DFT results

Within r2SCAN meta-GGA, AgIn₂AlO₅ (P-6m2) is found to have a calculated density of 6.53 g/cm³, a decomposition energy ΔEd (compound minus competing phases) of 30 meV/atom and an atomisation energy per atom of 4.80 eV atom⁻¹.

K₂NaAgAl₄S₈ (P2₁/c) was studied in r2SCAN+rVV10, where its calculated density equals 2.64 g/cm³, its decomposition energy ΔEd (compound minus competing phases) equals 26 meV/atom and its atomisation energy per atom equals 4.18 eV atom⁻¹.

Within r2SCAN meta-GGA, HgS2 (Pa-3) is found to have a calculated density of 6.56 g/cm³, a decomposition energy ΔEd (compound minus competing phases) of 140 meV/atom and an atomisation energy per atom of 2.14 eV atom⁻¹.

Within r2SCAN meta-GGA, rhombohedral barium titanium oxide is found to have a calculated density of 5.94 g/cm³, a decomposition energy ΔEd (compound minus competing phases) of -40 meV/atom and an atomisation energy per atom of 6.44 eV atom⁻¹. Experiment gives BaTiO3 (P4mm) a density of 6.02 g/cm³ (300 K).

Ti₄Ta₁₁ (C2/m) was studied in DFT (PBEsol), where its calculated density equals 13.89 g/cm³, its decomposition energy ΔEd (compound minus competing phases) equals 35 meV/atom and its density of states at the Fermi energy equals 1.35 per eV per atom.

Within r2SCAN meta-GGA, Hf2HgC (R-3m) is found to have a calculated density of 13.75 g/cm³, a decomposition energy ΔEd (compound minus competing phases) of -31 meV/atom, an atomisation energy per atom of 5.92 eV atom⁻¹ and a density of states at the Fermi energy of 0.43 per eV per atom.

CuRhO₂ (Pmna) was studied in r2SCAN+U, where its calculated density equals 7.14 g/cm³, its decomposition energy ΔEd (compound minus competing phases) equals 209 meV/atom and its density of states at the Fermi energy equals 0.43 per eV per atom.

Within r2SCAN meta-GGA, ThSiC2 (I-42d) is found to have a calculated density of 8.42 g/cm³, a decomposition energy ΔEd (compound minus competing phases) of 290 meV/atom and an atomisation energy per atom of 6.59 eV atom⁻¹.

Sb(BO₃)(TeO₃) (P-1) was studied in r2SCAN+rVV10, where its calculated density equals 5.11 g/cm³, its decomposition energy ΔEd (compound minus competing phases) equals 47 meV/atom and its atomisation energy per atom equals 4.84 eV atom⁻¹.

Nd2WO6 (P212121) was studied in HSE06 hybrid DFT, where its calculated density equals 7.13 g/cm³ and its decomposition energy ΔEd (compound minus competing phases) equals 12 meV/atom. Experiment gives Nd2WO6 (monoclinic, scheelite-related, C2/c) a density of 7.55 g/cm³ (single crystal, X-ray density, X-ray diffraction).

Cd₃Sb₂O₈ (C2/c) was studied in r2SCAN meta-GGA, where its calculated density equals 6.95 g/cm³, its decomposition energy ΔEd (compound minus competing phases) equals 62 meV/atom and its atomisation energy per atom equals 3.83 eV atom⁻¹.

Within rev-vdW-DF2, Sn₄Ge₄SeS₇ (P2₁) is found to have a calculated density of 4.81 g/cm³ and a decomposition energy ΔEd (compound minus competing phases) of 9 meV/atom.

Within r2SCAN+rVV10, Ca₂Pd₃O₈ (C2/m) (no spin) is found to have a calculated density of 5.34 g/cm³ and an atomisation energy per atom of 4.58 eV atom⁻¹.

La₂Zn₁₇ (R-3m) was studied in r2SCAN meta-GGA, where its calculated density equals 7.44 g/cm³, its decomposition energy ΔEd (compound minus competing phases) equals -2 meV/atom, its atomisation energy per atom equals 2.02 eV atom⁻¹ and its density of states at the Fermi energy equals 0.21 per eV per atom.

Within r2SCAN meta-GGA, Zn3Mn4GeN8 (R3m) is found to have a calculated density of 5.55 g/cm³, a decomposition energy ΔEd (compound minus competing phases) of 134 meV/atom, an atomisation energy per atom of 3.97 eV atom⁻¹ and a density of states at the Fermi energy of 0.20 per eV per atom.

Within r2SCAN+rVV10, Bi₆CdTe₄ (P-3m1) is found to have a calculated density of 8.29 g/cm³, a decomposition energy ΔEd (compound minus competing phases) of 32 meV/atom, an atomisation energy per atom of 2.61 eV atom⁻¹ and a density of states at the Fermi energy of 0.081 per eV per atom.